Task: estimate the hybrid DFT (HSE06) result for C12H18Cl4N4Zn [P-1].
Answer: computed bandgap 3.99 eV

Task: estimate the DFT (r2SCAN) result for Sc3Ir2Pd [P4/mmm].
Answer: computed bandgap 0.00 eV

Task: estimate the hybrid DFT (HSE06) result for Fe2Ni5Pt2 [C2/m].
Answer: computed bandgap 0.00 eV

Q: What does r2SCAN+U give for K5V3F14 [Cccm]?
A: The computed bandgap is 1.56 eV.